Formula	System	Method	Remark	Result
non-crystalline In–Ga–Zn oxide with [In]:[Ga]:[Zn] = 5:1:3	O atom (bonded to 2 In and 2 Zn; 2.46 Å from the defect) at an O vacancy (charge +2; the missing O was bonded to 1 In and 3 Zn; nearest metals Zn at 2.2 Å, In at 2.2 Å, Zn at 2.3 Å, Zn at 2.3 Å and In at 2.8 Å)	LAK on r²SCAN geometries	such values missed their lab check; a learned potential made the glass	oxygen-17 quadrupolar coupling C_Q 1.79 MHz
amorphous Ga-Zn-O with Ga:Zn = 1:5	O atom (bonded to 1 Ga and 3 Zn; 2.76 Å from the defect) at interstitial H (charge -1; as a hydroxyl; nearest metals Zn at 2.3 Å, Zn at 2.3 Å, Ga at 2.4 Å, Zn at 2.4 Å and Zn at 2.6 Å)	r2SCAN	such values missed their lab check; a learned potential made the glass; it may ionize in a larger cell; metals trap two of the electrons, and in HSE06 such forms are almost never as stable as charge +1	oxygen-17 quadrupolar coupling C_Q -2.15 MHz; asymmetry ηQ of the quadrupole coupling tensor 0.74
non-crystalline In–Ga–Zn oxide with [In]:[Ga]:[Zn] = 2:3:1	O atom (bonded to 1 In, 1 Ga and 1 Zn; 3.49 Å from the defect) at an O vacancy holding two H (charge 0; as two H on metals; the missing O was bonded to 1 In and 2 Ga; nearest metals Ga at 2.0 Å, In at 2.1 Å, Ga at 2.5 Å, In at 3.0 Å and Ga at 3.4 Å)	HSE06 on r²SCAN geometries	such values missed their lab check; a learned potential made the glass	oxygen-17 quadrupolar coupling C_Q 4.52 MHz
amorphous In-Ga-Zn oxide (In:Ga:Zn = 1:4:1)	O atom (bonded to 3 Ga; 2.84 Å from the defect) at an O vacancy (charge 0; the missing O was bonded to 1 In, 2 Ga and 1 Zn; nearest metals Ga at 1.5 Å, Zn at 1.7 Å, Ga at 2.3 Å, In at 2.3 Å and Ga at 3.5 Å)	HSE06 on r²SCAN geometries	such values missed their lab check; a learned potential made the glass	oxygen-17 quadrupolar coupling C_Q 5.19 MHz
amorphous Ga-Zn-O with Ga:Zn = 1:1	O atom (bonded to 3 Ga; 3.62 Å from the defect) at interstitial H (charge +1; as a hydroxyl; nearest metals Ga at 2.4 Å, Zn at 2.4 Å, Ga at 3.0 Å, Zn at 3.1 Å and Zn at 3.5 Å)	LAK on r²SCAN geometries	such values missed their lab check; a learned potential made the glass	oxygen-17 quadrupolar coupling C_Q 3.91 MHz
amorphous Ga-Zn-O with Ga:Zn = 5:1	O atom (bonded to 2 Ga and 1 Zn; 3.07 Å from the defect) at interstitial H (charge -1; as a hydroxyl; nearest metals Zn at 2.5 Å, Ga at 2.5 Å, Ga at 2.6 Å, Ga at 2.6 Å and Ga at 2.8 Å)	LAK on r²SCAN geometries	such values missed their lab check; a learned potential made the glass; metals trap two of the electrons	oxygen-17 quadrupolar coupling C_Q 4.71 MHz
amorphous In-Zn-O with In:Zn = 2:1	O atom (bonded to 1 In and 3 Zn; 2.70 Å from the defect) at an O vacancy (charge 0; the missing O was bonded to 1 In and 2 Zn; nearest metals Zn at 1.7 Å, In at 1.8 Å, Zn at 2.4 Å, In at 3.5 Å and In at 3.5 Å)	LAK on r²SCAN geometries	such values missed their lab check; a learned potential made the glass; includes a lasting rearrangement of the glass; the sign means little, as η is near 1	oxygen-17 quadrupolar coupling C_Q 3.84 MHz
amorphous In-Zn oxide (In:Zn = 1:3)	O atom (bonded to 1 In and 2 Zn; 3.81 Å from the defect) at two interstitial H from a split H2 (charge 0; as one H on metal and a hydroxyl; the metals nearest to either H are Zn at 1.6 Å, Zn at 2.3 Å, Zn at 2.4 Å, Zn at 2.4 Å and Zn at 2.6 Å)	r2SCAN	such values missed their lab check; a learned potential made the glass	oxygen-17 quadrupolar coupling C_Q 2.42 MHz; asymmetry ηQ of the quadrupole coupling tensor 0.75